Simulation summary

Y2AuZnSi2 (No. 187) was studied in DFT-r2SCAN, where its volume equals 20.3 Å³/atom.